At the HSE06@PBE level, the (100) face of β-GaAlO3 (#12) (6.0 Å thick film) shows an E_vac − E_CBM of 3.76 eV.